crystal, symmetry, system, functional, remark, magnetic moment per atom [Bohr magnetons per atom]
LaO, -, "(110) film, about 10 Å thick, with Er for the outermost La", PBEsol, -, 0.31
Co2Pt, -, "(001)-cut slab, thickness of about 11 Å, with substitution of the outermost Co by Ni", WC, -, 1.16
Co5Ag3, Imm2, -, PBEsol, -, 1.06
Sc2MnFeCGe2(010) slab, "Cm, no. 8", 7.3 Å thin film, PBEsol, -, 0.36
SrLaNiO4, "I4mm, no. 107", -, r2SCAN, -, 0.14
Y2NiF8(110) slab, "C2/m, no. 12", 16.5 Å thin film, r2SCAN, -, 0.18
Ca2MgCoRh, C2/c, -, optB88-vdW+SOC, -, 0.21
FeCoPt, I4mm, "(100) surface, 5.3 Å film", HSE06, -, 1.88
AuCoO2(11-20) slab, "R-3m, no. 166", 4.3 Å thin film, r²SCAN+rVV10, -, 0.63
Y2FeC2(001) slab, "C2/m, no. 12", 22.5 Å thin film, PBEsol, -, 0.19
ordered Ta0.75Nb0.25Co2Al, "Pm-3m, no. 221", -, LAK, -, 0.50
SrRhZn, -, "(100) film, about 9 Å thick (on the ordered crystal's own axes), with Ru for the outermost Rh", rMS-RPBEl, -, 0.12
Ti4RhCo, P4/mmm, "(101) surface, 11.4 Å film", r2SCAN, -, 0.15
Fe4NiPt5Cu2, "I4/mmm, no. 139", -, r2SCAN, -, 1.20
TlNiGaF6, "P312, no. 149", -, SOGGA, -, 0.22
YCrO3(001) slab, "Pnma, no. 62", 7.8 Å thin film, r2SCAN, not the ground state, 0.60
Sr2NiO3Cl(100) slab, "P4/nmm, no. 129", 7.6 Å thin film, HSE06, -, 0.14
Na2MnH6, "Fm-3m, no. 225", -, HSE06, -, 0.33
NdRh2Ge2, I4/mmm, "(100) surface, 6.2 Å film", PBEsol, -, 0.71
Sr2Ni3, P-3m1, "(10-10) surface, 3.5 Å film", HSE03, -, 0.54
Fe2P2O7(010) slab, "P2_1/c, no. 14", 4.9 Å thin film, GAM, -, 0.73
MnFe3Sn2F12, "C2, no. 5", -, HSE06, -, 0.94
VPd5, Cmmm, "(100) surface, 7.7 Å film", optPBE-vdW, -, 0.19
AgCrP2S6, "P2/c, no. 13", "nanosheet, 1-layer slab", rVV10, not the ground state, 0.30